First-principles data

When aqueous [MoO3(C6H5O)(OH)]²⁻ (trigonal bipyramidal, singlet, ligand bound by 1 phenolic O; ligand, in any protonation state: phenolate) is calculated with B3LYP-D4/C-PCM with 12 explicit outer waters, the mean bond length from Mo to the ligand's phenolic O is 2.086 Å, the ⟨r(Mo–O_oxo)⟩ is 1.763 Å, the average Mo–OH bond length is 2.011 Å, the number of solute–outer water hydrogen bonds with the solute as donor is 1 and the number of hydrogen bonds donated to the solute by outer-shell water molecules is 8.